the reaction SiCl3OCH(CH2N(CH3)2)(CH3)* → dmap* + SiCl3* on Si-terminated NiSi2(111), dmap: 1-dimethylamino-2-propoxide by harmonic transition-state theory on RPBE//rev-vdW-DF2 (remark: a lower path, on which other bonds change too, may exist; only an estimate, as no saddle converged; the reactant is unbound in this method, so this means little) => log10 of the forward rate coefficient in s⁻¹ at 200 °C -10.4, log10 of the forward rate coefficient in s⁻¹ at 300 °C -6.4, log10 of the forward rate coefficient in s⁻¹ at 400 °C -3.6
unsupported (100) thin film of brookite-phase TiO2 with 2 cation layers, Miller indices referred to a 9.2 × 5.4 × 5.1 Å cell, clean surface by one-shot HSE06 on r2SCAN+rVV10 orbitals and geometries (remark: not checked against measurements; these methods wrongly put other TiO2 phases below rutile) => bulk transformation energy from rutile (P42/mnm) to the polymorph from which the slab was cut -42.7 meV per cation
(GaF3)2(g) → 2 GaF3(g) by r2SCAN-D4//ωB97X-D3(BJ) (remark: not checked against measurements) => bond dissociation energy at 0 K 1.83 eV
gas-phase dissociation Zn(nPr)⁺ → Zn + nPr⁺ (rearranged) by ωB97M-V//ωB97X-D3(BJ) (remark: not checked against measurements) => D(0 K) 0.69 eV
Ru2B3 (P6_3/mmc), (10-11) surface orientation, [-12-10] transport direction, no grain boundaries, purely diffuse surface scattering by r2SCAN + a Boltzmann size-effect model (remark: not checked against measurements; its bulk resistivity comes from a calculation that missed its lab check) => electrical resistivity as a 5 nm thin film at 295 K 12.5 μΩ cm, electrical resistivity as a 10 nm thin film at 295 K 8.87 μΩ cm, electrical resistivity as a 20 nm thin film at 295 K 6.81 μΩ cm
the gas-phase dissociative ionization e⁻ + n-C3F7 → CF3CF2CF⁺ (rearranged) + F + 2 e⁻, parent molecule: heptafluoropropyl radical by B2GP-PLYP-D3(BJ)//ωB97X-D3(BJ) (remark: not checked against measurements) => thermochemical threshold at 0 K 13.87 eV
Al-terminated RuAl(100) with an adsorbed O atom by rev-vdW-DF2 => sum of net atomic Bader charges over the adsorbate -1.61 e, ΔΦ upon adsorption (1 adsorbate per 1.07 nm²) 0.47 eV, highest harmonic wavenumber of the adsorbate 524 cm^-1
gas-phase reaction Si(CH3)3(N(C(CH3)(NCH(CH3)2))(CH(CH3)2)) → CH3CH(CH3)NC(CH3)NC(CH3)CH3 + SiH(CH3)3 by transition-state theory on PBE0-D3(BJ) with Lindemann falloff (remark: the same calculation in ωB97M-V missed its lab check on main-group rates) => log10 of the pressure-dependent rate constant in s⁻¹ at 300 °C and 100 Pa of N2 -7.7
gaseous SbCl2Br, name: bromodichloroantimony by PBE0-D3(BJ)//ωB97X-D3(BJ) (remark: not checked against measurements) => vertical ionisation energy (VIE) 10.20 eV, adiabatic ionisation potential (AIP) 9.98 eV, electron affinity at the fixed neutral geometry 0.60 eV, adiabatic electron affinity EA_ad 1.95 eV, vertical detachment energy of the anion 3.59 eV
Mo(110)-(2×1)-O (0.5 ML, threefold hollow sites), inhibitor layer of butanethiol (bound by BuSH → C4H9S* + ½ H2), 1.82 nm² supercell, coverage of 0.6 molecules/nm² by r2SCAN+rVV10 => van der Waals surface coverage 0.17, maximum opening diameter 11.2 Å, average height of each molecule's highest atom above the surface 3.7 Å
electron-attachment-induced cleavage of vapor-phase PtF4 into neutral PtF3 and the atomic fluorine anion by r2SCAN-D4//ωB97X-D3(BJ) (remark: not checked against measurements) => thermochemical threshold at 0 K 0.28 eV
Ni6MgGe6 (P6/mmm), geometry optimized at the r²SCAN level by HSE06 + Boltzmann transport with a constant relaxation time (remark: the same calculation in r2SCAN missed its lab check on Hall coefficients for a constant mean free path; so anisotropic that a polycrystal's value can lie far from the mean) => ordinary Hall coefficient for B ∥ a and ωcτ ≪ 1 at 295 K (RH < 0 for electrons) -0.953 ×10⁻¹⁰ m³/C, 295 K low-field ordinary Hall coefficient (B along c, electrons negative, holes positive) -4.87 ×10⁻¹⁰ m³/C, directional mean of the ordinary Hall coefficient for ωcτ ≪ 1 at 295 K (RH < 0 for electrons) -2.26 ×10⁻¹⁰ m³/C